δ-AlLiO2
functional: r2SCAN, of the electrons alone, at long wavelengths
optical anisotropy Δn: 0.011
index of refraction: 1.731
observed: AlLiO2 (orthorhombic, Pna21): refractive index = 1.615 (at 589 nm, greatest principal value)